Task: estimate the PBEsol on HSE06 geometries result for a substitutional nitrogen impurity at the oxygen site neighboring a substitutional nitrogen impurity at the oxygen site in cubic Y$_{2}$O$_{3}$ (charge +2, spin 1, about C2 symmetry, nucleus: O with 4 Y at 2.18 to 2.37 Å, 3.45 Å from the atom with the most spin, mean of 2 alike).
Answer: ¹⁷O hyperfine coupling (A$_{xx}$ + A$_{yy}$ + A$_{zz}$)/3 -0.26 MHz, anisotropic ¹⁷O hyperfine coupling constant b (A∥ = a + 2b) -0.87 MHz, C$_{Q}$(¹⁷O) -1.04 MHz and N↑ − N↓ in the atom's Voronoi cell 0.018 electrons

Q: What does r2SCAN give for a Ga atom (neighbours O at 1.94, 1.94, 1.97, 2.00 and 2.26 Å; H at 1.65 Å; nearest metal Ga at 2.89 Å; 1.65 Å from the defect) at interstitial H (charge -1; as H on metal; nearest metals Ga at 1.6 Å, Ga at 1.7 Å, Ga at 2.7 Å, Ga at 3.1 Å and Ga at 3.1 Å) in amorphous In-Ga oxide (In:Ga = 1:5) (remark: not checked against measurements; a learned potential made the glass; usually not the lowest form at this charge; without the cell's charged background, about 0.2 eV higher per unit of positive charge; with the core hole its sign may differ)?
A: The initial-state contribution to the Ga 1s binding energy shift from the average over Ga atoms in the defect-free film is -0.21 eV and the initial-state Ga 1s core-level binding energy shift relative to the same atom in the defect-free structure is -0.52 eV.

Task: estimate the ωB97M-V//ωB97X-D3(BJ) result for the protonolysis reaction SiCl$_{2}$(OCH$_{3}$)$_{2}$(g) + CH$_{3}$OH(g) → SiCl(OCH$_{3}$)$_{3}$(g) + HCl(g) (remark: this method missed its lab check on activation energies; part of the path wasn't followed, so the barrier may be higher).
Answer: enthalpic barrier at 298 K from infinitely separated reactants along the singlet reaction path 55.6 kJ mol⁻¹

Task: estimate the DD-PBE0 on HSE06 geometries result for a substitutional zinc impurity at the aluminum site neighboring a substitutional zinc impurity at the aluminum site in alpha-Al$_{2}$O$_{3}$ (spin-3/2 center with charge +1 and roughly C1 symmetry) (remark: the ground state is unsure).
Answer: net unpaired spin on all aluminum atoms combined -0.05 electrons, net unpaired spin on all oxygen atoms combined 2.79 electrons and net unpaired spin on all zinc atoms combined 0.26 electrons

Task: estimate the optB88-vdW//rev-vdW-DF2 result for a CH$_{3}$ adsorbate on Al-terminated Al$_{3}$Ti(110) bearing 6.4 I atoms nm⁻² (slab cell with a surface area of 1.4 nm²) (remark: the same calculation in rev-vdW-DF2 missed its lab check on clean surfaces; an adsorbed state may be short-lived; the layer has a lower arrangement that the search missed).
Answer: E$_{ad}$ (negative = bound) -1.15 eV

Task: estimate the optB88-vdW//rev-vdW-DF2 result for H$_{2}$ adsorbed on Si-terminated IrSi(011) (axes b < a < c) precovered with 12.7 F per nm² (slab cell with a surface area of 1.57 nm²) (remark: the same calculation in rev-vdW-DF2 missed its lab check on clean surfaces; the surface itself rearranges; the layer rearranges into a lower form than its reference; an adsorbed state may be short-lived; the layer has a lower arrangement that the search missed; the search may have missed a lower arrangement of the layer; may include a further rebuilding of the surface; the layer is metastable).
Answer: E$_{ad}$ (negative = bound) -0.07 eV and change in adsorption energy relative to the clean surface (positive = weaker binding) 0.00 eV

Task: estimate the harmonic transition-state theory on r²SCAN+rVV10//rev-vdW-DF2 result for the reaction Ru(cymene)(chd)* → Ru(cyclo[C(C(CH3)2)CHCHC(CH3)CHCH])(chd)* + H* on Ru(0001) precovered with 5.0 O per nm² (1.59 nm² cell, chd: 1,3-cyclohexadiene, cymene: p-cymene) (remark: the same calculation in rev-vdW-DF2 missed its lab check on clean surfaces' barriers; any barrier to entering the layer is left out; may be too fast, as any rise to the separated fragments isn't counted).
Answer: log10 γ (reaction probability per gas-phase collision with the surface, no blocking by the layer, 300 °C) 0.0

Q: What does rev-vdW-DF2 give for a vertical heterostructure of one SnSe$_{2}$ monolayer on one polar α-In$_{2}$Se$_{3}$-type In$_{2}$Te$_{3}$ monolayer (2×2/√3×√3 stacking, 30° rotation, mismatch taken up by the polar layer, its sixfold-coordinated side facing SnSe$_{2}$ and its dipole pointing away) (remark: not checked against measurements; sensitive to the choice of valence shells)?
A: The interlayer binding energy is 14.04 meV/Å² and the vertical separation between the closest atomic planes of neighboring layers is 3.320 Å.

Q: What does DD-RSH-CAM give for a substitutional vanadium impurity at the scandium site in ScAl$_{7}$N$_{8}$ (space group Cm) (alloy with an ordered atomic arrangement) (remark: this method missed its lab check)?
A: The upper limit of the stable charge-state range is 2 e and the minimum stable charge state is -1 e.

Q: What does harmonic transition-state theory on RPBE//rev-vdW-DF2 give for Si$_{2}$H$_{6}$* → SiH$_{3}$SiH$_{2}$* + H* on CoSi$_{2}$(111), Si-terminated, 3.4 acac nm⁻² precoverage (1.49 nm² cell, acac: acetylacetonate) (remark: the layer has a lower arrangement that the search missed; the surface itself rearranges; the layer rearranges into a higher form than its reference, and a lower one may exist; the reactant is unbound in this method, so this means little)?
A: The 200 °C forward rate constant, log10(k/s⁻¹) is -15.1, the 300 °C forward rate constant, log10(k/s⁻¹) is -10.7 and the 400 °C forward rate constant, log10(k/s⁻¹) is -7.6.

Task: estimate the transition-state theory on RPBE with r²SCAN+rVV10's prefactor result for one adsorbed Mn atom on an Ag(100) substrate (remark: the same calculation in r2SCAN+rVV10 missed its lab check on barriers; the prefactor is assumed, and may be tenfold off).
Answer: adatom-surface atom exchange rate per path at 25 °C 7.8e+06 s⁻¹, adatom-surface atom exchange rate per path at 100 °C 1.1e+08 s⁻¹, adatom-surface atom exchange rate per path at 250 °C 2e+09 s⁻¹ and adatom-surface atom exchange rate per path at 400 °C 1.1e+10 s⁻¹

Task: estimate the r²SCAN + Kubo-Greenwood on PBEsol geometries result for randomly placed Ti vacancies in Ti5Si3 (space group P63/mcm) (6.2 per 100 lattice sites, or 10% of the Ti sites, begun with parallel moments, atoms at rest, averaged over directions) (remark: the host has few or slow carriers, so it may be off severalfold; some moments ended antiparallel, which may not be the lowest order; this functional tends to overestimate metals' moments; relaxed without spin).
Answer: spin-up residual resistivity (spin parallel to the initial moments) 520 uOhm cm and residual resistivity ρ_↓ of the spin channel antiparallel to the initial magnetic moments 520 uOhm cm